We ran PBEsol+DMFT on VPt3 (Pm-3m) (at 3 GPa) and found that its calculated band gap is 0.00 eV.
When Rb<sub>2</sub>O<sub>8</sub>IBr (I-4m2) (on the lattice of Cs2O8IBr) is calculated with DD-r2SCANH, the calculated smallest direct gap is 7.426 eV.
We ran mTASK on Zn<sub>3</sub>CoLa (Pm-3m) (at 15 GPa) and found that its density of states within about 0.2 eV of the Fermi level is 0.501 states/eV per atom.
We ran HSE12 on C<sub>9</sub>H<sub>3</sub>Br<sub>2</sub>NO<sub>2</sub>S (C2/c) and found that its calculated smallest direct gap is 4.079 eV.